DFT results

PBEsol predicts that Fe7Cr6 [R-3m] (+2% biaxial strain in the (0001) plane) (remark: doubtful) has a N(E) within ~0.4 eV of EF of 1.383 states/eV per atom, a spin polarization near the Fermi level of 0.93 %, a max. atomic spin moment ms of 0.974 μ_B, an E(ε) − E(0) of 13.19 meV/atom and an average in-plane normal stress (+ tensile, − compressive) of 9.570 GPa.